DFT results

1. titanium dibromide in C2/m: rVV10 V/N 24 Å³/atom
2. MgAg3Ga3 in R-3: PBEsol V/N 19 Å³/atom